DFT results

Task: estimate the PBE0-D3(BJ)//ωB97X-D3(BJ) result for gaseous RuO3F2 (name: difluorotrioxoruthenium) (remark: not checked against measurements).
Answer: vertical IP 12.86 eV, adiabatic ionization energy (AIE) including structural rearrangement of the cation 10.23 eV, electron affinity at the fixed neutral geometry 4.67 eV, adiabatic electron affinity 4.93 eV and anion VDE 5.14 eV

Task: estimate the PBE0-D3(BJ)//ωB97X-D3(BJ) result for gaseous Pd(allyl) (name: (allyl)palladium) (remark: not checked against measurements).
Answer: vertical IP 6.51 eV, AIE 6.36 eV, electron affinity (adiabatic, anion rearranged) 0.91 eV and vertical electron detachment energy of the rearranged anion 1.14 eV

Q: What does PBE0-D3(BJ)//ωB97X-D3(BJ) give for gaseous W(SiMe3)F5 (name: pentafluoro(trimethylsilyl)tungsten) (remark: not checked against measurements)?
A: The vertical IP is 9.58 eV, the adiabatic ionization energy (AIE) including structural rearrangement of the cation is 6.83 eV, the electron affinity at the fixed neutral geometry is 1.93 eV, the adiabatic electron affinity is 2.58 eV and the anion VDE is 3.31 eV.

Q: What does r²SCAN-D4//ωB97X-D3(BJ) give for gaseous SiClI2 (name: chlorodiiodosilyl radical) (remark: not checked against measurements)?
A: The vertical IP is 8.31 eV, the electron affinity at the fixed neutral geometry is 2.03 eV, the adiabatic electron affinity is 2.96 eV and the anion VDE is 3.47 eV.

Task: estimate the B2GP-PLYP-D3(BJ)//ωB97X-D3(BJ) result for gaseous AuMe(PMe3) (name: methyl(trimethylphosphine)gold) (remark: not checked against measurements).
Answer: vertical IP 8.21 eV and AIE 7.73 eV

Q: What does r²SCAN-D4//ωB97X-D3(BJ) give for gaseous Pt(CO)3 (name: tricarbonylplatinum) (remark: not checked against measurements)?
A: The vertical IP is 9.47 eV, the electron affinity at the fixed neutral geometry is 1.34 eV, the adiabatic electron affinity is 1.62 eV and the anion VDE is 1.61 eV.

Task: estimate the ωB97M-V//ωB97X-D3(BJ) result for gaseous HfF(NMe2) (name: (dimethylamido)fluorohafnium) (remark: not checked against measurements).
Answer: vertical IP 6.82 eV, AIE 6.59 eV, electron affinity at the fixed neutral geometry 0.16 eV, adiabatic electron affinity 0.31 eV and anion VDE 0.42 eV

Q: What does CCSD(T)//ωB97X-D3(BJ) give for gaseous IrF3Cl (name: chlorotrifluoroiridium) (remark: not checked against measurements)?
A: The vertical IP is 11.91 eV, the electron affinity at the fixed neutral geometry is 4.20 eV, the adiabatic electron affinity is 4.45 eV and the anion VDE is 4.68 eV.

Q: What does CCSD(T)//ωB97X-D3(BJ) give for gaseous InI2 (name: indium diiodide) (remark: not checked against measurements)?
A: The vertical IP is 7.98 eV, the AIE is 7.37 eV and the adiabatic electron affinity is 3.32 eV.

Q: What does B2GP-PLYP-D3(BJ)//ωB97X-D3(BJ) give for gaseous SrCp (name: (cyclopentadienyl)strontium) (remark: not checked against measurements)?
A: The vertical IP is 4.94 eV, the AIE is 4.89 eV, the electron affinity at the fixed neutral geometry is 0.66 eV, the adiabatic electron affinity is 0.75 eV and the anion VDE is 0.76 eV.

Task: estimate the ωB97M-V//ωB97X-D3(BJ) result for gaseous Rh(Me-amd)(CO) (name: carbonyl(N,N'-dimethylacetamidinato)rhodium) (remark: not checked against measurements).
Answer: vertical IP 7.17 eV, AIE 6.83 eV, electron affinity at the fixed neutral geometry 0.49 eV and adiabatic electron affinity 1.04 eV

Task: estimate the ωB97M-V//ωB97X-D3(BJ) result for gaseous Al(NH3) (name: amminealuminium) (remark: not checked against measurements; a structure keeps a stray imaginary mode).
Answer: vertical IP 4.67 eV, AIE 4.71 eV and adiabatic electron affinity (AEA) with the anion as a loose complex of fragments 0.04 eV

Q: What does B2GP-PLYP-D3(BJ)//ωB97X-D3(BJ) give for gaseous Mg(OEt) (name: ethoxomagnesium) (remark: not checked against measurements)?
A: The vertical IP is 7.43 eV, the AIE is 7.31 eV, the electron affinity at the fixed neutral geometry is 1.01 eV, the adiabatic electron affinity is 1.12 eV and the anion VDE is 1.16 eV.

Task: estimate the r²SCAN-D4//ωB97X-D3(BJ) result for gaseous Ni(dmap)2 (name: bis(1-dimethylamino-2-propoxo)nickel) (remark: not checked against measurements).
Answer: vertical IP 5.86 eV, AIE 5.67 eV, adiabatic electron affinity 0.04 eV and anion VDE 0.56 eV

Task: estimate the ωB97M-V//ωB97X-D3(BJ) result for gaseous Ti(OMe)4 (name: tetramethoxotitanium) (remark: not checked against measurements).
Answer: vertical IP 9.78 eV, AIE 8.85 eV, adiabatic electron affinity 0.50 eV and anion VDE 1.36 eV

Q: What does B2GP-PLYP-D3(BJ)//ωB97X-D3(BJ) give for gaseous Rh(dmae)2 (name: bis(2-dimethylaminoethoxo)rhodium) (remark: not checked against measurements)?
A: The vertical IP is 6.51 eV, the AIE is 6.16 eV, the adiabatic electron affinity is 0.41 eV and the anion VDE is 0.73 eV.

Q: What does PBE0-D3(BJ)//ωB97X-D3(BJ) give for gaseous GeH2(NMe2)2 (name: bis(dimethylamino)germane) (remark: not checked against measurements)?
A: The vertical IP is 7.70 eV and the AIE is 7.28 eV.

Task: estimate the PBE0-D3(BJ)//ωB97X-D3(BJ) result for gaseous Fe(CO)(NO)2 (name: carbonyldinitrosyliron) (remark: not checked against measurements).
Answer: vertical IP 8.17 eV, AIE 7.77 eV, electron affinity at the fixed neutral geometry 1.23 eV, adiabatic electron affinity 1.50 eV and anion VDE 1.61 eV

Q: What does B2GP-PLYP-D3(BJ)//ωB97X-D3(BJ) give for gaseous NiCp(allyl) (name: (allyl)(cyclopentadienyl)nickel) (remark: not checked against measurements; the double hybrid and the other functionals disagree; spin-contaminated)?
A: The vertical IP is 7.87 eV and the anion VDE is 1.73 eV.

Task: estimate the CCSD(T)//ωB97X-D3(BJ) result for gaseous WO2Br (name: bromodioxotungsten) (remark: not checked against measurements).
Answer: vertical IP 9.75 eV, AIE 9.28 eV, electron affinity at the fixed neutral geometry 2.40 eV, adiabatic electron affinity 2.62 eV and anion VDE 2.66 eV

Task: estimate the r²SCAN-D4//ωB97X-D3(BJ) result for gaseous BH3(SMe2) (name: (dimethyl sulfide)trihydridoboron) (remark: not checked against measurements).
Answer: vertical IP 9.78 eV and AIE 8.88 eV

Task: estimate the ωB97M-V//ωB97X-D3(BJ) result for gaseous Me2S (name: dimethyl sulfide).
Answer: vertical IP 8.67 eV and AIE 8.57 eV

Q: What does ωB97M-V//ωB97X-D3(BJ) give for gaseous SiF2Cl (name: chlorodifluorosilyl radical) (remark: not checked against measurements)?
A: The vertical IP is 9.87 eV, the electron affinity at the fixed neutral geometry is 1.82 eV and the anion VDE is 3.55 eV.

Q: What does PBE0-D3(BJ)//ωB97X-D3(BJ) give for gaseous P(OEt) (name: ethoxophosphorus) (remark: not checked against measurements)?
A: The vertical IP is 8.20 eV, the AIE is 7.81 eV, the electron affinity at the fixed neutral geometry is 0.47 eV, the adiabatic electron affinity is 0.62 eV and the anion VDE is 0.73 eV.